* Ni3Sb [Pmmn], (001) surface, sites: 1: RPA, on RPBE's structures E_ads(F) from the RPA 0.43 eV
* Ba2Be2HfO6 [R-3m], (0001) face, sites: 1: the study of adsorption in the RPA (on RPBE's orbitals and r2SCAN's structures) E_ads(F) from the RPA 1.12 eV
* Fe7Au2Al [Pmma], (001) face, sites: 1: RPA, on RPBE's structures E_ads(F) from the RPA 0.85 eV